Within rev-vdW-DF2, solid In2(C6H14NO)2(Me)4 (C6H14NO has SMILES CNCC(C)(C)C[O-]) (molecular crystal, space group P21/c, 2 formula units per primitive cell, hypothetical packing copied from the Al analogue) is found to have a smallest intermolecular In–C separation of 4.29 Å.

solid In(dmap)2(Me) (molecular solid, P-1, 2 f.u. per primitive cell, assumed isostructural with the gallium analogue) was studied in rev-vdW-DF2, where its smallest intermolecular In–C separation equals 4.28 Å.